Computed values

Within HSE06, TaFe2Ni2Zn (space group Imm2) (1 + 1 superlattice) is found to have a density of states within about 0.4 eV of the Fermi level of 0.420 states/eV per atom, a spin polarisation near the Fermi level of -9.66 % and a largest spin moment on one atom of 3.043 μB. Within r²SCAN, Ti₂Co₃Ir₃ (space group R-3m, rhombohedral) (SL with (m, n) = (1, 1)) (remark: doubtful: a missing or small moment may come from starting with too little spin, or none) is found to have a density of states within about 0.4 eV of the Fermi level of 0.987 states/eV per atom. Within r²SCAN+D3(BJ), 1T-HfTe2 (space group P-3m1) is found to have a density of states within about 0.4 eV of the Fermi level of 0.203 states/eV per atom, a shear modulus (Hill average) of 20.32 GPa, a Young's modulus (Hill average) of 48.44 GPa, an elastic constant C11 of 81.03 GPa, an elastic constant C12 of 14.75 GPa and an elastic constant C13 of 8.56 GPa. NiAuSn₄ (space group P4/mmm, tetragonal) was studied in r²SCAN, where its density of states within about 0.4 eV of the Fermi level equals 0.423 states/eV per atom. Within GGA-PBEsol, L12 TaRh₃ is found to have a density of states within about 0.4 eV of the Fermi level of 0.588 states/eV per atom. Mg₂Y₃Al (space group P-3m1, trigonal) was studied in r²SCAN, where its density of states within about 0.4 eV of the Fermi level equals 0.783 states/eV per atom. ZnWN₂ (space group P6₃mc, hexagonal) was studied in GGA-PBEsol, where its density of states within about 0.4 eV of the Fermi level equals 0.055 states/eV per atom. Cr2C (space group I4/mcm) was studied in HSE06, where its density of states within about 0.4 eV of the Fermi level equals 0.518 states/eV per atom. Within GGA-PBEsol, Ni₂Pd₂Au (space group Pmmn, orthorhombic) (SL with (m, n) = (2, 2)) is found to have a density of states within about 0.4 eV of the Fermi level of 1.347 states/eV per atom, a spin polarisation near the Fermi level of -57.43 % and a largest spin moment on one atom of 0.814 μB. SnAu (space group P6/mmm, hexagonal) (SL with (m, n) = (3, 3)) was studied in GGA-PBEsol, where its density of states within about 0.4 eV of the Fermi level equals 0.456 states/eV per atom. Within rev-vdW-DF2, Mo₂Ni₃Pt₃ (space group R-3m, rhombohedral) (SL with (m, n) = (2, 2)) is found to have a density of states within about 0.4 eV of the Fermi level of 1.321 states/eV per atom. Within mBEEF, ScNi4Au (space group F-43m) is found to have a density of states within about 0.4 eV of the Fermi level of 0.894 states/eV per atom. Sb (space group I4₁/amd, tetragonal) was studied in HSE06, where its density of states within about 0.4 eV of the Fermi level equals 0.502 states/eV per atom. Within GGA-PBEsol, Pt6AlGa (space group R-3m) (2 + 2 superlattice) is found to have a density of states within about 0.4 eV of the Fermi level of 0.582 states/eV per atom. Within r²SCAN, Pd₄Ag₂AlGa (space group Pmmm, orthorhombic) (SL with (m, n) = (2, 2)) is found to have a density of states within about 0.4 eV of the Fermi level of 0.282 states/eV per atom. AuCuAgS₂ (space group Pmmn, orthorhombic) (SL with (m, n) = (2, 2)) was studied in AM05, where its density of states within about 0.4 eV of the Fermi level equals 0.277 states/eV per atom. HfInN₂ (space group P4/mmm, tetragonal) (SL with (m, n) = (1, 1)) was studied in TASK, where its density of states within about 0.4 eV of the Fermi level equals 0.247 states/eV per atom. Ba2AgIrS4 (space group C2/m) (1 + 1 superlattice) was studied in r²SCAN+rVV10, where its density of states within about 0.4 eV of the Fermi level equals 0.750 states/eV per atom. Within LDA, Hf4PdCu (space group Cmmm) is found to have a density of states within about 0.4 eV of the Fermi level of 0.629 states/eV per atom. Within TPSS, NbPd₄ (space group I4/m, tetragonal) is found to have a density of states within about 0.4 eV of the Fermi level of 0.782 states/eV per atom. PdPtAuZn (space group P4/mmm, tetragonal) (SL with (m, n) = (2, 2)) was studied in v2-sregTM, where its density of states within about 0.4 eV of the Fermi level equals 0.615 states/eV per atom. Within r²SCAN, WCo (space group Pmma, orthorhombic) is found to have a density of states within about 0.4 eV of the Fermi level of 0.852 states/eV per atom. Within r²SCAN, AgBi (space group Pmma, orthorhombic) is found to have a density of states within about 0.4 eV of the Fermi level of 0.405 states/eV per atom. HfTiCr₄ (space group F-43m, cubic) (SL with (m, n) = (1, 1)) was studied in optB88-vdW, where its density of states within about 0.4 eV of the Fermi level equals 0.754 states/eV per atom.